{"compound": "4H-SiC", "space_group": "P63mc, No. 186", "system": "complex of a P atom occupying a Si lattice site and a vanadium atom occupying a Si lattice site, 4H polytype, charge 0, C1 symmetry, atom: the defect's P, with 4 C as neighbours", "method": "r²SCAN", "Einstein wavenumber ν̃_E in the stiffest direction with the remaining atoms held fixed [cm^-1]": 539, "single-atom vibrational frequency along the axis of intermediate stiffness with all other atoms frozen [cm^-1]": 507, "single-atom vibrational frequency in the softest direction with all other atoms frozen [cm^-1]": 501}
{"compound": "hydroxylated monoclinic HfO2(-111), with 2.3 terminal OH and 2.3 bridging OH per nm²", "system": "Cl atom (bonded to Hf of the surface; accepting an H bond from O) of reacted GeCl4 (split into Cl3Ge (on Hf and O) and Cl (on Hf)), coverage 0.76 per nm²", "method": "HSE06 ΔSCF on r2SCAN+rVV10 geometries", "remark": "its lab check passed, but had no case like this; other products may be lower", "Cl 2p3/2 core ionization energy (relative to the vacuum level of the surface with no adsorbate, calibrated using one experimental peak) [eV]": 202.86}